DFT results

GaAlBi2 [R3m, #160] / PET-MAD-S 1.6 (machine-learned potential) / energy of formation -0.01 eV/atom
BeZn2TeSe2 [Cm, #8] / DFT-PBEsol / energy of formation -0.55 eV/atom
Mg2Rh [Cmcm, #63] / WC (remark: doubtful: it includes the strain energy of another functional's geometry) / energy of formation -0.36 eV/atom
SrRuO3 [P6_3/mmc, #194] / rMS-RPBEl (remark: doubtful: it includes the strain energy of another functional's geometry) / energy of formation -1.63 eV/atom
MgPt2In [I4/mmm, #139] / PET-OMat-S (machine-learned potential) / energy of formation -0.67 eV/atom
Hf2ZrTiSe8 [C2/m, #12] / DFT (LDA) (remark: doubtful: it includes the strain energy of another functional's geometry) / energy of formation -1.30 eV/atom
Pb3Cd2S5 [C2/m, #12] / PET-MAD-S 1.6+D3(BJ) (machine-learned potential) / energy of formation -0.75 eV/atom
La3Co2Ni4 [C2/m, #12] / PET-OMat-S (machine-learned potential) / energy of formation -0.23 eV/atom
Hf3ZrIr2Ga6 [R3m, #160] / DFT-r2SCAN / energy of formation -0.64 eV/atom
Sr3As2P [P-62m] / DFT-PBEsol / energy of formation -1.08 eV/atom
RbAgAu2Se2 [C2/m, #12] / DFT-PBEsol / energy of formation -0.38 eV/atom
Y2PtAs2 [P6_3mc, #186] / DFT-r2SCAN / energy of formation -1.54 eV/atom
MgHg2O3 [P1] / rev-vdW-DF2 / energy of formation -1.14 eV/atom
Ca5As4P4 [C2/m, #12] / DFT-r2SCAN / energy of formation -1.05 eV/atom
DyCuSb2 [P4/nmm, #129] / rMS-RPBEl (remark: doubtful: it includes the strain energy of another functional's geometry) / energy of formation -0.68 eV/atom
Ta5WRu6 [Immm, #71] / PET-OMat-S (machine-learned potential) / energy of formation -0.31 eV/atom
NbW3Co2Ni2Ge4 [Pm, #6] / r2SCAN+rVV10 / energy of formation -0.10 eV/atom
Pt4SSe4Te3 [Pm], sheet, 1 layer / r2SCAN+D3(BJ) / energy of formation -0.35 eV/atom
YRhPdZn [F-43m, #216] / r2SCAN+D3(BJ)-ATM / energy of formation -0.70 eV/atom
CdHg2SeTe2 [Cmc2_1, #36] / r2SCAN+SOC (remark: doubtful: it includes the strain energy of another functional's geometry) / energy of formation -0.37 eV/atom
TaW2S3Se3 [Cm] / PET-MAD-S 1.6 (machine-learned potential) (remark: doubtful: it includes the strain energy of another functional's geometry) / energy of formation -0.88 eV/atom
Ag21AlSn2 [Immm, #71] / DFT-PBEsol / energy of formation -0.03 eV/atom
TaTi2SnS8 [P2/m, #10] / r2SCAN+D3(BJ) / energy of formation -1.20 eV/atom
BaV2F12 [P1, #1] / r2SCAN+D3(BJ) / energy of formation -3.24 eV/atom
Cu3Sc2AlSiSe8 [P-4, #81] / AM05 (remark: doubtful: it includes the strain energy of another functional's geometry) / energy of formation -0.72 eV/atom
Pd3AuZn4 [P4/mmm] / DFT-PBEsol / energy of formation -0.48 eV/atom
ZrIn2Al [I4/mmm, #139] / DFT (LDA) (remark: doubtful: it includes the strain energy of another functional's geometry) / energy of formation -0.34 eV/atom
SrMgAu [Pnma] / DFT-PBEsol / energy of formation -0.60 eV/atom
Y6PdBi2 [P-62m, #189] / PET-MAD-S 1.6 (machine-learned potential) / energy of formation -0.73 eV/atom
Au2Cu4MgZn [C222] / DFT-r2SCAN / energy of formation -0.16 eV/atom
MgHfNi [P-62m, #189] / DFT-HSE06 / energy of formation -0.15 eV/atom
In3Ga5N4As4 [P3m1, #156] / DFT (LDA) (remark: doubtful: it includes the strain energy of another functional's geometry) / energy of formation -0.05 eV/atom